DFT results

According to r2SCAN, against HSE06's band edges, a H interstitial defect (H$_{i}$) in Ti$_{6}$Al$_{2}$O (Fm-3m) has a formation energy of interstitial H⁺ at the valence-band top of -0.42 eV. At the the study of a defect (r2SCAN, against HSE06's band edges) level, interstitial H in Rb2Cu2HfSe4 (P42/mcm) shows a formation energy of interstitial H⁺ at the valence-band top of 0.88 eV. At the the study of a defect (r2SCAN, against HSE06's band edges) level, a H interstitial defect (H$_{i}$) in Na$_{8}$TiAs$_{4}$ (Fd-3m) shows a formation energy of interstitial H⁺ at the valence-band top of 0.59 eV and a defect's formation energy in mid-gap, under the growth that favours it of 0.95 eV. According to the study of a defect (r2SCAN+rVV10, against HSE06's band edges), a H interstitial defect (H$_{i}$) in CuBS$_{2}$ (Cmc2$_{1}$) has a formation energy of interstitial H⁺ at the valence-band top of 0.97 eV and a defect's formation energy in mid-gap, under the growth that favours it of 0.74 eV.